Simulation summary

Task: estimate the rev-vdW-DF2 result for the decomposition of surface-bound WO(OH) to surface-bound WO and OH on silicon-terminated tetragonal WSi₂(112).
Answer: W-O distance in the transition state (breaking bond) 2.66 Å, magnitude of the transition state's imaginary frequency (rigid slab) 104 cm-1, net Bader charge on the adsorbate in the transition state -0.57 e and zero-point correction to the forward barrier 0.01 eV

Task: estimate the rev-vdW-DF2 result for the reaction W(OH)* + H* → W* + H2O* on W(110) (remark: the saddle is only one stage's, and another may be higher; DFT didn't follow the whole path).
Answer: W-O distance in the transition state (breaking bond) 3.86 Å, O-H distance in the transition state (forming bond) 0.97 Å, magnitude of the transition state's imaginary frequency (rigid slab) 73 cm-1, net Bader charge on the adsorbate in the transition state -0.21 e and zero-point correction to the forward barrier 0.09 eV